Benchmark for Cs2Zn(SO4)2·6H2O (P21/c)

Density: calculated: r2SCAN 2.9 g/cm³ | measured: 2.8753 g/cm³ (293 K)